Task: estimate the hybrid DFT (HSE06) result for RhNiF6 [No. 148].
Answer: unit-cell edge length a 5.067 angstrom and c-axis length 13.51 angstrom

Task: estimate the DFT (r2SCAN) result for an arsenic dopant on a germanium site (AsGe) in GaGeSb [No. 164] (1/8 substitution).
Answer: unit-cell edge length a 4.268 angstrom, c-axis length 10.37 angstrom, average bond length at the dopant site (4 nearest neighbors) 2.627 angstrom and relative change in volume per atom 0.998 %

Q: What does DFT (r2SCAN) give for a hafnium dopant on a lutetium site (HfLu) in Lu2BaO4 [No. 227] (12.5% Hf substitution)?
A: The unit-cell edge length a is 9.777 angstrom, the average bond length at the dopant site (6 nearest neighbors) is 2.126 angstrom and the relative change in volume per atom is -0.329 %.

Task: estimate the DFT (r2SCAN) result for a copper dopant on a platinum site (CuPt) in PtBaP2 [No. 10] (1/8 substitution).
Answer: unit-cell edge length a 4.628 angstrom, b-axis lattice constant 3.917 angstrom, c-axis length 5.235 angstrom, average bond length at the dopant site (4 nearest neighbors) 2.364 angstrom and relative change in volume per atom 0.112 %

Q: What does DFT (r2SCAN) give for a carbon dopant on a phosphorus site (CP) (next to 6 Ti) in Ti3HfAs2P2 [No. 156] (1/8 substitution)?
A: The unit-cell edge length a is 3.571 angstrom, the c-axis length is 11.98 angstrom, the average bond length at the dopant site (6 nearest neighbors) is 2.218 angstrom and the relative change in volume per atom is -1.942 %.

Q: What does DFT (r2SCAN) give for Sr substituting for Mg in MgAl2O4 spinel [Fd-3m] (1 in 8)?
A: The unit-cell edge length a is 8.159 angstrom, the average bond length at the dopant site (4 nearest neighbors) is 2.189 angstrom and the relative change in volume per atom is 2.783 %.

Task: estimate the DFT (r2SCAN) result for Zr2Ti2N3 [C2/m].
Answer: unit-cell edge length a 10.71 angstrom, b-axis lattice constant 3.158 angstrom, c-axis length 5.309 angstrom, mass per unit volume 6.168 g/cm3, average nearest-neighbor distance 2.122 angstrom and conventional-cell β 106.2 °

Task: estimate the DFT (r2SCAN) result for a chromium dopant on a boron site (CrB) in BN [No. 216] (1/27 substitution).
Answer: unit-cell edge length a 3.650 angstrom, average bond length at the dopant site (4 nearest neighbors) 1.806 angstrom and relative change in volume per atom 3.343 %